Simulation summary

Q: What does DFT-PBEsol give for Ca2VN3 (C2/c) (on the lattice of Ca2NbN3)?
A: The lowest optical phonon frequency at Γ (imaginary shown as negative) is -277.5 cm⁻¹.

Q: What does hybrid DFT (HSE06) give for tetragonal intermetallic Ba2RuRhSn2 (P-4m2, #115) (cell parameters taken from Ba2RuRhGe2) (remark: doubtful: it relaxed to a cell whose proportions differ from the given one's by over 8%)?
A: The calculated E_g is 0.00 eV.

Q: What does DFT (r2SCAN) give for MgZrN2 (I41/amd)?
A: The cell volume per atom is 11.4 Å³ per atom.

Q: What does hybrid DFT (HSE06) give for monoclinic Al3As2InSb2 (Cm, #8)?
A: The average distance from As to its 4 nearest neighbors is 2.549 Å.

Q: What does DFT-PBEsol give for Ta2W2Cu (I4/mmm)?
A: The bulk elastic modulus is 245 GPa.

Task: estimate the DFT-PBEsol result for Mn2InAl (P4/mmm) (on the lattice of Mn2InGa).
Answer: density of states within about 0.2 eV of the Fermi energy 0.426 states/eV per atom, Fermi-surface average of v_F 4.246 10⁵ m/s, DOS spin polarization near E_F -21.11 % and maximum atom-resolved spin moment 2.481 μ_B

Task: estimate the EAM (force field) result for cubic intermetallic PtAg3 (Pm-3m, #221) (biaxially strained by -1% in the (111) plane) (remark: without LO-TO splitting).
Answer: top zone-centre optical mode 202 cm⁻¹

Q: What does r²SCAN+SOC give for triclinic Br5Ca2ClInTl (P1, #1) (remark: doubtful)?
A: The m_h* (harmonic average over directions) is 2.821 m0.

Q: What does r²SCAN+rVV10 give for monoclinic Hf2S2Se4Te (C2, #5) (remark: doubtful)?
A: The m_h* (harmonic average over directions) is 0.511 m0.

Task: estimate the PET-MAD-S 1.6 (machine-learned potential) result for monoclinic Cu2Se2SiSrTe2 (C2, #5).
Answer: isotropic shear modulus μ (Hill approximation) 16.86 GPa, polycrystalline Young's modulus (Hill) 43.20 GPa, polycrystalline Poisson's ratio ν (Hill average) 0.281, longitudinal sound velocity v_l (polycrystalline) 3.244 km/s, isotropic aggregate V_S 1.790 km/s and Debye temperature from elastic constants 200.8 K

Task: estimate the hybrid DFT (HSE06) result for LaTe2 (C2/m) (+1.5% uniaxial strain along [100], other dimensions held).
Answer: calculated E_g 1.01 eV

Q: What does DFT-PBEsol give for tetragonal Sc3InN4 (scandium indium nitride) (I4/mmm, #139) (under 6 GPa)?
A: The cell volume per atom is 11.2 Å³ per atom.

Q: What does WC give for Mg5ScPd3Zn3 (Imm2)?
A: The cell volume per atom is 16.5 Å³ per atom.

Q: What does B3LYP give for rhombohedral Ba2LaTaO6 (barium lanthanum tantalum oxide) (R-3, #148)?
A: The calculated E_g (direct) is 5.557 eV.

Task: estimate the DFT-PBEsol result for monoclinic Ca2Co3Cu3La3Li (C2, #5).
Answer: longitudinal sound velocity v_l (polycrystalline) 3.568 km/s, isotropic aggregate V_S 1.850 km/s and Debye temperature from elastic constants 224.7 K

Task: estimate the PET-OMat-S (machine-learned potential) result for hexagonal As2Ba2Mg2O (P63/mmc, #194).
Answer: bulk elastic modulus 47 GPa

Q: What does PET-OMAD-S (machine-learned potential) give for triclinic intermetallic TaTiW8 (P-1, #2)?
A: The isotropic aggregate V_S is 2.343 km/s and the Debye temperature from elastic constants is 311.6 K.

Task: estimate the hybrid DFT (HSE06) result for trigonal IO6ScSn (P312, #149).
Answer: cell volume per atom 14.3 Å³ per atom

Task: estimate the DFT-PBEsol result for tetragonal SrCoSi (strontium cobalt silicide) (P4/nmm, #129).
Answer: heat of formation -0.52 eV/atom

Task: estimate the hybrid DFT (HSE06) result for Ca2ThS4 (Cmmm) (-4.5% uniaxial strain along [001]).
Answer: calculated E_g 3.26 eV

Task: estimate the DFT (r2SCAN) result for orthorhombic CsF5RbSb (Amm2, #38) (under biaxial strain of +1.6% in the (100) plane, other dimensions fixed) (remark: doubtful: two programs disagree under PBEsol).
Answer: shortest Rb nearest-neighbour distance 2.802 Å

Q: What does DFT (r2SCAN) give for Na2InAlSeS3 (P1)?
A: The cell volume per atom is 25.3 Å³ per atom.

Task: estimate the r²SCAN+D3(BJ) result for TeS2 (C2).
Answer: unit-cell parameter c 4.904 Å, mass per unit volume 3.920 g/cm^3, lattice parameter β (conventional cell) 90.19 °, shortest S nearest-neighbour distance 2.071 Å and largest S–ligand distance in the first coordination shell 2.071 Å

Task: estimate the revPBE0 result for two-layer pseudowollastonite (CaSiO3) (C2/c).
Answer: calculated E_g 7.45 eV

Q: What does DFT-PBEsol give for tetragonal AgAl4Si (silver aluminum silicide) (P4/mmm, #123)?
A: The single-crystal elastic constant C44 is 30.63 GPa, the polycrystalline Poisson's ratio ν (Hill average) is 0.337, the longitudinal sound velocity v_l (polycrystalline) is 5.826 km/s, the isotropic aggregate V_S is 2.888 km/s and the Debye temperature from elastic constants is 367.2 K.

Q: What does r²SCAN+rVV10 give for WOBr3 (C2/m) (-1% uniaxial strain along [100]) (remark: without LO-TO splitting)?
A: The top zone-centre optical mode is 526 cm⁻¹.

Task: estimate the DFT-PBEsol result for Ni8Al3C (P422).
Answer: bulk elastic modulus 159 GPa

Q: What does rVV10 give for trigonal MoS4Se2V2 (P-3m1, #164)?
A: The magnetic moment per atom is 0.16 Bohr magnetons per atom.

Task: estimate the optB88-vdW result for rhombohedral MgHg2ZnTe4 (magnesium mercury zinc telluride) (R3m, #160).
Answer: heat of formation -0.36 eV/atom

Q: What does PET-OMat-S (machine-learned potential) give for trigonal intermetallic CsRbZn2Bi2 (P-3m1, #164)?
A: The bulk elastic modulus is 18 GPa.

Task: estimate the hybrid DFT (HSE06) result for Cu3Ge (I4/mmm).
Answer: density of states within about 0.2 eV of the Fermi energy 0.203 states/eV per atom and Fermi-surface average of v_F 9.977 10⁵ m/s

Q: What does PET-OMat-S (machine-learned potential) give for AgSc2In (P4/mmm)?
A: The bulk elastic modulus is 72 GPa.